Compound & Case & Theory & Remark & Relative energy of the transition state (zero: separated neutral site and H2O gas molecule) [eV] \\
\hline
O vacancy in the near-interface region of SiO2 on polar-face 4H-SiC & 0.4 Å into the amorphous SiO2 from interface 2, the C face, (000-1), of 4H-SiC against SiO2, total charge 0, reaction: Si-C + H2O → Si-OH + H-C & r2SCAN+rVV10 & one path at one site in one model; the top is that of the reactants' approach, before the bond breaks; not checked against measurements & 0.96 \\
O vacancy in the vicinity of the a-SiO2/a-Al2O3 interface & 0.9 Å into the amorphous SiO2 from interface 1, total charge 0, reaction: Si-Si + H2O → Si-OH + H-Si & DFT-HSE06 & one path at one site in one model; an end point may not be fully relaxed; more than one step, with one saddle converged; not checked against measurements & 1.89 \\